1. C5H12Br3Cu2N (space group P-1, #2): r2SCAN+rVV10 elastic constant C44 4.7 GPa, elastic constant C55 10.1 GPa, elastic constant C66 7.7 GPa, elastic constant C14 0.7 GPa, elastic constant C15 -1.4 GPa, elastic constant C16 1.3 GPa
2. As1 Ca2 Mn1 O6 (space group P2_1/m, #11): r2SCAN+U elastic constant C46 7.8 GPa
3. C1 Sb1 Y2 (space group P6_3/mmc, #194): r2SCAN elastic constant C11 138 GPa, elastic constant C12 63.0 GPa, elastic constant C13 58.8 GPa, elastic constant C33 176 GPa, elastic constant C44 54.4 GPa
4. Sr2Ag2BiP (space group P3m1): r2SCAN+rVV10 elastic constant C11 114 GPa, elastic constant C12 49.5 GPa, elastic constant C13 22.0 GPa, elastic constant C33 59.6 GPa, elastic constant C44 27.4 GPa, elastic constant C14 1.9 GPa
5. Cu2 Y3 (space group P4/mbm, #127): r2SCAN elastic constant C11 89.9 GPa, elastic constant C12 57.7 GPa, elastic constant C13 43.6 GPa, elastic constant C33 99.6 GPa, elastic constant C44 32.9 GPa, elastic constant C66 23.7 GPa
6. B2 Gd1 K3 O6 (space group Pnnm, #58): r2SCAN elastic constant C44 56.3 GPa, elastic constant C55 0.8 GPa, elastic constant C66 0.4 GPa
7. Al3 Co2 Cu1 (space group P4/mmm, #123): r2SCAN elastic constant C11 263 GPa, elastic constant C12 102 GPa, elastic constant C13 124 GPa, elastic constant C33 223 GPa, elastic constant C44 140 GPa, elastic constant C66 137 GPa
8. C8H10Br3Cu2NO2 (space group P-1): r2SCAN+rVV10 elastic constant C45 -0.5 GPa, elastic constant C46 0.4 GPa, elastic constant C56 4.5 GPa
9. B2 Lu1 Os1 (space group Pnma, #62): r2SCAN elastic constant C11 397 GPa, elastic constant C12 90.9 GPa, elastic constant C13 146 GPa, elastic constant C22 458 GPa, elastic constant C23 176 GPa, elastic constant C33 397 GPa
10. Th3 Tl5 (space group Cmcm, #63): r2SCAN elastic constant C11 116 GPa, elastic constant C12 59.2 GPa, elastic constant C13 53.7 GPa, elastic constant C22 114 GPa, elastic constant C23 54.6 GPa, elastic constant C33 123 GPa
11. Ca2AuZn (space group P21/m): r2SCAN elastic constant C46 -1.2 GPa
12. Br2 Cu3 O6 Te2 (space group C2/m, #12): r2SCAN+rVV10 elastic constant C11 80.9 GPa, elastic constant C12 26.0 GPa, elastic constant C13 23.5 GPa, elastic constant C22 195 GPa, elastic constant C23 11.4 GPa, elastic constant C33 30.7 GPa
13. Bi2 In3 S7 (space group Cmc2_1, #36): r2SCAN+rVV10 elastic constant C11 81.4 GPa, elastic constant C12 41.2 GPa, elastic constant C13 54.5 GPa, elastic constant C22 75.5 GPa, elastic constant C23 54.5 GPa, elastic constant C33 94.8 GPa
14. Ag1 Al1 O6 Si2 (space group C2/c, #15): r2SCAN elastic constant C46 15.3 GPa
15. Th(SeO3)2 (space group P21/c): r2SCAN elastic constant C46 8.8 GPa
16. Al7 Mn5 Zr1 (space group Cm, #8): r2SCAN elastic constant C11 215 GPa, elastic constant C12 33.7 GPa, elastic constant C13 56.1 GPa, elastic constant C22 229 GPa, elastic constant C23 35.7 GPa, elastic constant C33 181 GPa
17. Ag1 Al5 Fe4 (space group P4/mmm, #123): r2SCAN elastic constant C11 183 GPa, elastic constant C12 76.8 GPa, elastic constant C13 87.0 GPa, elastic constant C33 187 GPa, elastic constant C44 101 GPa, elastic constant C66 133 GPa
18. Al5 Mg1 Pt2 (space group Immm, #71): r2SCAN elastic constant C44 48.4 GPa, elastic constant C55 44.2 GPa, elastic constant C66 65.3 GPa
19. Co5 Ti6 W1 (space group Immm, #71): r2SCAN elastic constant C11 277 GPa, elastic constant C12 97.8 GPa, elastic constant C13 109 GPa, elastic constant C22 293 GPa, elastic constant C23 97.9 GPa, elastic constant C33 276 GPa
20. Ag3 F14 Zr2 (space group P-1, #2): r2SCAN elastic constant C11 40.3 GPa, elastic constant C12 29.3 GPa, elastic constant C13 28.0 GPa, elastic constant C22 65.6 GPa, elastic constant C23 31.9 GPa, elastic constant C33 79.3 GPa
21. SrAg3Ge (space group P4/nmm): r2SCAN elastic constant C11 83.7 GPa, elastic constant C12 39.3 GPa, elastic constant C13 59.1 GPa, elastic constant C33 96.5 GPa, elastic constant C44 27.3 GPa, elastic constant C66 26.4 GPa
22. As1 Bi1 O3 (space group P2_1/m, #11): r2SCAN+rVV10 elastic constant C11 26.0 GPa, elastic constant C12 29.5 GPa, elastic constant C13 20.3 GPa, elastic constant C22 128 GPa, elastic constant C23 12.7 GPa, elastic constant C33 124 GPa
23. Ca1 Pd5 Si1 (space group P4/mmm, #123): r2SCAN elastic constant C11 186 GPa, elastic constant C12 128 GPa, elastic constant C13 94.6 GPa, elastic constant C33 188 GPa, elastic constant C44 43.4 GPa, elastic constant C66 83.8 GPa
24. As1 La1 S3 (space group P2_1/m, #11): r2SCAN (remark: elastically unstable) elastic constant C46 2.0 GPa
25. C4 Nb3 Sc2 (space group C2/m, #12): r2SCAN elastic constant C46 -11.7 GPa
26. Cu3 Rh2 Sr2 (space group C2/m, #12): r2SCAN elastic constant C44 47.4 GPa, elastic constant C55 23.5 GPa, elastic constant C66 15.6 GPa, elastic constant C15 -16.1 GPa, elastic constant C25 8.9 GPa, elastic constant C35 26.0 GPa
27. BaSbF (space group P21/m): r2SCAN+rVV10 elastic constant C44 15.0 GPa, elastic constant C55 22.5 GPa, elastic constant C66 26.1 GPa, elastic constant C15 4.4 GPa, elastic constant C25 2.0 GPa, elastic constant C35 -4.3 GPa
28. Ir1 Y4 Zn3 (space group P4/mmm, #123): r2SCAN elastic constant C11 119 GPa, elastic constant C12 64.1 GPa, elastic constant C13 57.7 GPa, elastic constant C33 105 GPa, elastic constant C44 49.7 GPa, elastic constant C66 49.5 GPa
29. Ag1 Ca1 Te3 Y1 (space group Pnma, #62): r2SCAN+rVV10 elastic constant C11 65.1 GPa, elastic constant C12 24.1 GPa, elastic constant C13 26.4 GPa, elastic constant C22 88.2 GPa, elastic constant C23 26.2 GPa, elastic constant C33 63.8 GPa
30. Y3PdZn3 (space group Imm2): r2SCAN elastic constant C11 77.8 GPa, elastic constant C12 52.3 GPa, elastic constant C13 57.2 GPa, elastic constant C22 111 GPa, elastic constant C23 61.2 GPa, elastic constant C33 113 GPa
31. La4Mg3Al (space group R-3m): r2SCAN elastic constant C11 78.6 GPa, elastic constant C12 20.5 GPa, elastic constant C13 12.2 GPa, elastic constant C33 85.3 GPa, elastic constant C44 19.6 GPa, elastic constant C14 -12.7 GPa
32. V3Co20B6 (space group Fm-3m): r2SCAN elastic constant C11 378 GPa, elastic constant C12 170 GPa, elastic constant C44 126 GPa